Within AM05, VY2AsO8 [I-4] (remark: doubtful: it includes the strain energy of another functional's geometry) is found to have a formation energy of -2.67 eV/atom. Within MGGAC, YRhAuAg [Pmmm] (remark: doubtful) is found to have a density of states N(E) averaged over approximately E_F ± 0.4 eV of 0.251 states/eV per atom. Within optPBE-vdW, ilmenite-type MnCoO3 is found to have a largest atomic spin magnetic moment of 2.543 Bohr magnetons. A film with its surfaces parallel to the (100) planes of MgBa2F6 (around 8 Å in thickness, indices relative to the ordered structure's axes) was studied in HISS, where its ionization potential (IP) equals 9.57 eV.